First-principles data

According to PBEsol with the coupling to phonons, LaPtGa3 (I4mm) has an electronic heat capacity coefficient γel of 7.94 mJ/(mol K²).

According to PBEsol with the coupling to phonons, ThZnGa (P-6m2) has an electronic heat capacity coefficient γel of 10.51 mJ/(mol K²).

According to PBEsol with the coupling to phonons, LaCuGeH (P-3m1) has an electronic heat capacity coefficient γel of 5.23 mJ/(mol K²).

At the PBEsol with the coupling to phonons level, PdTeSe (P3m1) shows an electronic heat capacity coefficient γel of 4.96 mJ/(mol K²).

According to PBEsol with the coupling to phonons, CaBiTe2 (P4/mmm) has an electronic heat capacity coefficient γel of 6.24 mJ/(mol K²).

At the PBEsol with the coupling to phonons level, Ba4Hg2P (P4/mmm) shows an electronic heat capacity coefficient γel of 22.62 mJ/(mol K²).

At the PBEsol with the coupling to phonons level, LaScCo4B4 (P4/mmm) shows an electronic heat capacity coefficient γel of 9.22 mJ/(mol K²).

At the PBEsol with the coupling to phonons level, CuGaAl (F-43m) shows an electronic heat capacity coefficient γel of 2.54 mJ/(mol K²).

At the PBEsol with the coupling to phonons level, Ti3Cd2 (I4/mmm) shows an electronic heat capacity coefficient γel of 11.87 mJ/(mol K²).

At the PBEsol with the coupling to phonons level, BaMoOsP2 (I-4m2) shows an electronic heat capacity coefficient γel of 15.26 mJ/(mol K²).

According to PBEsol with the coupling to phonons, Li2BaGe2 (I4/mmm) has an electronic heat capacity coefficient γel of 9.99 mJ/(mol K²).

According to PBEsol with the coupling to phonons, Mg4Hg3Pb (Im-3m) has an electronic heat capacity coefficient γel of 11.10 mJ/(mol K²).

At the PBEsol with the coupling to phonons level, D022 TaGa3 shows an electronic heat capacity coefficient γel of 2.07 mJ/(mol K²).